## vacuum-separated ZrO2 (-111) slab containing 2 cation layers and constructed from the monoclinic structure (space group P21/c), after adsorption of 4 H2O per 44 Å² on each of the two surfaces
r2SCAN+rVV10 results
remark: not checked against measurements; some molecules are loosely bound and turn easily; sensitive to the arrangement of H; the k-mesh can miss a band edge
E_vac − E_VBM averaged over both surfaces: 5.62 eV
electron affinity χ (two-surface average): 1.14 eV
computed E_gap (counting any surface states): 4.5 eV

## Pbcn Hf0.5Zr0.5O2 (011) slab in vacuum (8 cation layers), Miller indices referred to a 4.9 × 5.7 × 5.2 Å cell, alternating Hf and Zr planes, clean surface
HSE06 on r2SCAN+rVV10 geometries results
remark: not checked against measurements; the k-mesh can miss a band edge
ionization potential (IP) at the face with the higher vacuum level: 8.13 eV
ionisation energy I measured to the lower of the slab's two vacuum levels: 7.85 eV
χ (face with higher E_vac): 2.60 eV
EEA on the low-vacuum-level side of the slab: 2.31 eV
computed E_gap (counting any surface states): 5.5 eV

## freestanding (101)-oriented HfO2 thin film 5 cation layers thick, cut from the ferroelectric orthorhombic Pca2_1 phase, polar axis ∥ c, adsorbate-free
one-shot HSE06 on r2SCAN+rVV10 orbitals and geometries results
remark: not checked against measurements; it may have no barrier to the lower form; only metastable; the k-mesh can miss a band edge
ionization potential (IP) on the positive-polarization side: 6.16 eV
ionization potential (IP) of the negative polar face: 7.36 eV
P+ surface electron affinity: 1.55 eV
EA (negative polar face): 2.75 eV
computed E_gap (counting any surface states): 4.6 eV